DFT results

[r2SCAN+rVV10] Ti_2/SiO₂(101) (α-cristobalite, 2.4 OSiMe3 nm⁻², 2.4 OH nm⁻²), most stable of the structures adsorbed flat (remark: may include a change of the surface itself; an atom lies within the surface; the flat form may be barely stable, or a saddle): min. d(Ti–Ti), intracluster = 2.27 angstrom, closest contact with a surface O atom = 2.07 angstrom, Bader net charge on the supported cluster (positive = electron-deficient) = 1.46 e, Hirshfeld net spin population N↑ − N↓ of the cluster = 1.7 μB, cluster/support interaction energy with the isolated cluster kept at its adsorbed geometry (positive for attraction) = 2.62 eV
[PBEsol] 4-atom Ti cluster on the bare RuAl(110) surface, most stable of the structures adsorbed flat: min. d(Ti–Ti), intracluster = 3.04 angstrom, closest contact with a surface Ru atom = 2.14 angstrom, Bader net charge on the supported cluster (positive = electron-deficient) = 2.79 e, Hirshfeld net spin population N↑ − N↓ of the cluster = 0.0 μB, cluster/support interaction energy with the isolated cluster kept at its adsorbed geometry (positive for attraction) = 19.37 eV